Relaxed structures from a DFT study of the reaction Mo((CH3)3CN)2(N(CH3)2)2* → Mo(CH3C(CH2)(CH3)N)((CH3)3CN)(N(CH3)2)2* + H* on Si-terminated tetragonal MoSi2(112) precovered with 2.4 N(CH3)2 per nm²

They can include metastable forms and reference structures, such as a clean host or a free molecule. Learned potentials proposed many of the starting structures, and made any amorphous part.

A slab (C8H24Mo32N4Si80), relaxed in rev-vdW-DF2 with the first 64 atoms held:
148
Lattice="12.8556 0 0 -0.0108 12.8556 0 0 0 27.5" pbc="T T F"
Si 0.033 0.033 6
Si 6.461 0.033 6
Si 3.244 3.247 6
Si 9.672 3.247 6
Si 0.028 6.461 6
Si 6.456 6.461 6
Si 3.239 9.675 6
Si 9.667 9.675 6
Si 4.03 0.817 6.673
Si 10.458 0.817 6.673
Si 0.814 4.031 6.673
Si 7.242 4.031 6.673
Si 4.025 7.245 6.673
Si 10.453 7.245 6.673
Si 0.808 10.459 6.673
Si 7.236 10.459 6.673
Mo 1.63 1.631 7.321
Mo 8.058 1.631 7.321
Mo 4.841 4.845 7.321
Mo 11.269 4.845 7.321
Mo 1.624 8.059 7.321
Mo 8.052 8.059 7.321
Mo 4.836 11.273 7.321
Mo 11.263 11.273 7.321
Si 5.657 2.445 7.968
Si 12.085 2.445 7.968
Si 2.44 5.659 7.968
Si 8.868 5.659 7.968
Si 5.652 8.873 7.968
Si 12.079 8.873 7.968
Si 2.435 12.087 7.968
Si 8.863 12.087 7.968
Si 0.015 0.015 8.641
Si 6.443 0.015 8.641
Si 3.226 3.229 8.641
Si 9.654 3.229 8.641
Si 0.01 6.443 8.641
Si 6.438 6.443 8.641
Si 3.221 9.657 8.641
Si 9.649 9.657 8.641
Mo 4.042 0.829 9.289
Mo 10.47 0.829 9.289
Mo 0.826 4.043 9.289
Mo 7.253 4.043 9.289
Mo 4.037 7.257 9.289
Mo 10.465 7.257 9.289
Mo 0.82 10.471 9.289
Mo 7.248 10.471 9.289
Si 1.642 1.643 9.937
Si 8.069 1.643 9.937
Si 4.853 4.857 9.937
Si 11.281 4.857 9.937
Si 1.636 8.071 9.937
Si 8.064 8.071 9.937
Si 4.847 11.285 9.937
Si 11.275 11.285 9.937
Si 5.639 2.427 10.609
Si 12.066 2.427 10.609
Si 2.422 5.641 10.609
Si 8.85 5.641 10.609
Si 5.633 8.855 10.609
Si 12.061 8.855 10.609
Si 2.417 12.069 10.609
Si 8.845 12.069 10.609
Mo 0.027 0.015 11.247
Mo 6.444 0.017 11.247
Mo 9.658 3.228 11.25
Mo 9.656 9.658 11.249
Mo 3.23 3.237 11.254
Mo 0.015 6.447 11.26
Mo 6.437 6.45 11.259
Mo 3.227 9.662 11.256
Si 4.025 0.809 11.841
Si 4.012 7.247 11.847
Si 0.796 10.457 11.847
Si 7.226 10.455 11.841
Si 10.45 0.813 11.859
Si 0.806 4.027 11.864
Si 7.24 4.027 11.867
Si 10.441 7.245 11.873
Si 1.633 1.632 12.738
Si 4.862 4.827 12.743
Si 11.281 4.834 12.744
Si 8.076 8.048 12.743
Si 1.635 8.056 12.738
Si 4.841 11.265 12.734
Si 11.266 11.286 12.749
Si 8.071 1.629 12.773
Mo 12.06 2.408 13.138
Mo 8.844 5.617 13.146
Mo 8.83 12.056 13.142
Mo 5.627 2.409 13.158
Mo 2.399 5.619 13.171
Mo 5.616 8.832 13.173
Mo 12.044 8.843 13.155
Mo 2.394 12.049 13.173
Si 0.042 0.026 13.824
Si 6.48 0.004 13.839
Si 3.242 3.228 13.835
Si 9.732 3.224 13.832
Si 0.046 6.437 13.836
Si 9.717 9.652 13.845
Si 6.529 6.421 13.861
Si 3.26 9.637 13.856
Si 4.046 0.731 14.3
Si 4.132 7.014 14.3
Si 0.84 10.311 14.315
Si 7.323 10.304 14.294
Si 10.526 0.639 14.48
Si 0.834 3.832 14.503
Si 7.351 3.8 14.491
Si 10.549 6.983 14.498
N 10.52 0.539 16.221
N 7.379 3.719 16.226
N 0.8 3.987 16.235
N 10.497 7.235 16.231
H 8.448 0.163 16.299
H 5.473 2.836 16.337
H 8.398 7.029 16.29
H 11.657 3.33 16.353
H 9.273 4.628 16.436
H 2.776 4.695 16.444
H 12.571 0.958 16.502
H 12.56 7.604 16.49
C 9.338 0.09 16.94
C 12.387 3.898 16.948
C 9.21 7.512 16.853
H 9.003 8.604 16.883
C 11.722 0.51 17.038
C 6.299 3.131 16.999
C 8.513 4.115 17.043
C 1.827 4.677 16.998
C 11.595 7.858 16.952
H 11.509 8.965 16.962
H 11.962 4.903 17.142
H 1.543 5.728 17.212
H 9.422 11.892 17.274
H 11.985 12.327 17.316
H 6.642 2.231 17.547
H 8.985 3.232 17.519
H 5.912 3.852 17.744
H 9.176 0.716 17.838
H 8.195 4.803 17.848
H 12.526 3.389 17.918
H 9.194 7.137 17.892
H 11.567 1.079 17.973
H 1.992 4.165 17.963
H 11.607 7.505 17.999
